A C atom (bonded to 3 H and O; one of 3 alike) of intact adsorbed Al(OMe)3 on OH-terminated α-cristobalite SiO2(101) bearing 4.9 single Si–OH groups per square nanometer (0.61 nm⁻² coverage) was studied in HSE06 ΔSCF on r2SCAN+rVV10 geometries (remark: not checked against measurements), where its core-level C 1s binding-energy shift (relative to C bonded to 3 H and O in gaseous Al(OMe)3) equals -0.40 eV.
An In atom (bonded to 4 O at 2.03 to 2.08 Å) in amorphous mixed oxide of indium, gallium and zinc in the atomic proportions 2:2:1 (sample 6, generated by quenching, no defect introduced) was studied in r2SCAN (remark: such values missed their lab check, which had only other elements; a learned potential made the glass), where its C_Q (e²qQ/h) of ¹¹⁵In equals -227 MHz and its EFG asymmetry parameter η equals 0.32.